crystal & symmetry & system & theory & result \\
\hline
ZnSe & - & phosphorus incorporated on the selenium sublattice & HSE06 & nearest-neighbour distance dNN of P (neighbour: Zn), charge 0 2.32 Å; P displacement from the ideal lattice site, charge state 0 0.06 Å \\
ZnTe & F-43m & P on Zn's site & r²SCAN+rVV10 & nearest-neighbour distance dNN of P (neighbour: Zn), charge -2 2.37 Å; P displacement from the ideal lattice site, charge state -2 1.46 Å; nearest-neighbour distance dNN of P (neighbour: Zn), charge -3 2.29 Å; P displacement from the ideal lattice site, charge state -3 1.69 Å \\